compound	method	interfacial distance [angstrom]
TiN(001) coating on HfSiO4(101) (zircon type)	r2SCAN+rVV10	2.09
Ni(111) on Li2O(110) (antifluorite structure)	r2SCAN+rVV10	2.13
NiAl(110) on LiF(001) (rock salt structure)	r2SCAN+rVV10	2.30
Cu(001) coating on LiGaO2(010) (β-NaFeO2 type)	r2SCAN+rVV10	1.83
W(110) on LaPO4(001) (monazite structure)	r2SCAN+rVV10	1.80
K(110) coating on Sr-terminated SrHfO3(010) (orthorhombic perovskite type)	r2SCAN+rVV10	2.75
Pd(111) on CoSi2(111) (fluorite structure)	r2SCAN+rVV10	1.83
Cu(111) coating on Y2Si2O7(110) (thortveitite type)	r2SCAN+rVV10	2.10
Cu3Au(111) coating on Hf-terminated SrHfO3(010) (orthorhombic perovskite type)	r2SCAN+rVV10	2.12
TiN(001) on B-ended AlB2(0001) (aluminium diboride structure)	r2SCAN+rVV10	2.32
Rh(001) coating on In2O3(0001) (corundum structure)	r2SCAN+rVV10	1.96
Ta(110) coating on Ca-terminated CaTiO3(010) (orthorhombic perovskite type)	r2SCAN+rVV10	2.22